Cr₂FeAl (Pmmm), -2.4% biaxial strain parallel to (001)
functional: r2SCAN meta-GGA
cell volume per atom: 12.1 Å³ per atom

TiAlH₆ (R3̄), in the unit cell of CrAlH₆
functional: PBEsol+SOC
magnetic moment per atom: 0.12 Bohr magnetons per atom

Ga4PSb3 (P-4m2)
functional: r2SCAN meta-GGA
cell volume per atom: 26.5 Å³ per atom

RbK₂ReO₄ (I4̄), +0.8% biaxial strain parallel to (001)
functional: LC-ωPBE
lowest optical-branch frequency at the BZ center (negative for an imaginary mode): 76.24 cm⁻¹